Within AM05, YTi<sub>2</sub>S [R3m] (on the lattice of Ti2InS) is found to have a density of states N(E) averaged over approximately E<sub>F</sub> ± 0.2 eV of 0.983 states/eV per atom and a mean Fermi speed of 2.181 10⁵ m/s.